Simulation summary

Ca₂GeCrO₅ (Cm, No. 8) by PBE+U => volume 14.0 Å³ per atom
beta-Si3N4 (P63/m) by r2SCAN => mean electron mass 0.49 electron masses [expt.: Si3N4 (amorphous): electron mass = 0.5 m_e (film, approximate value)]